At the HSE level, the tetragonal Ga1 Rh1 V2(100) surface (I4/mmm) (8.2 Å thick film) shows a mean density of states in a window of roughly ±0.2 eV centred on E$_F$ of 0.519 states/eV per atom.
At the rVV10 level, bismuth replacing molybdenum ($\mathrm{Bi_{Mo}}$) (next to 4 S and 2 Se) in triclinic Mo3 S5 Se5 Ta2 (P1) (substitution level 1/6) shows a mean density of states in a window of roughly ±0.4 eV centred on E$_F$ of 0.481 states/eV per atom.
According to GGA-PBEsol, the (11-20) surface of SrLaIn (P63/mmc) (11.2 Å film) has a work function of 3.2 eV.
At the HSE level, the hexagonal Nb1 V2(10$\bar{1}$0) surface (P6$_3$/mmc) (4.4 Å thick film) (remark: doubtful: it includes the strain energy of another functional's geometry) shows a surface energy γ of 2.9 J m-2.
At the GGA-PBEsol level, the tetragonal Ag1 Al3 Cu1(110) surface (I4mm) (11.9 Å thick film) shows a surface energy γ of 1.3 J m-2.
At the WC level, gold replacing palladium ($\mathrm{Au_{Pd}}$) (5-fold site) in triclinic Pd4 Sn7 Sr3 (P$\bar{1}$) (substitution level 1/8) (remark: doubtful: it includes the strain energy of another functional's geometry) shows a ΔE$_{sub}$ of 0.5 eV.
According to HSE, arsenic replacing germanium ($\mathrm{As_{Ge}}$) in orthorhombic Ge1 Ru1 Ti1 (Pnma) (substitution level 1/8) has a mean density of states in a window of roughly ±0.4 eV centred on E$_F$ of 0.304 states/eV per atom.
At the BLYP level, tetragonal Ga2 Mo1 Ta2 (P4/mbm) (remark: doubtful: it includes the strain energy of another functional's geometry) shows an enthalpy of formation of 0.0 eV per atom.
At the PET-OMAD-S (machine-learned potential) level, cubic Ag1 Au1 Ca1 In1 (F$\bar{4}$3m) shows a mean atomic volume of 21 A^3/atom.
According to GGA-PBEsol, strontium replacing yttrium ($\mathrm{Sr_{Y}}$) in monoclinic C1 P1 Ru2 Y1 (C2/c) (substitution level 1/6) has a ΔE$_{sub}$ of 1.5 eV.
At the GGA-PBEsol level, monoclinic Al2 Ga1 N4 Sc1 (Pm) shows a Debye temperature (elastic) of 659.0 K.
According to HSE06+D3(BJ), triclinic Hf2 Se7 Te3 Zr3 (P1) has a mean density of states in a window of roughly ±0.4 eV centred on E$_F$ of 0.103 states/eV per atom.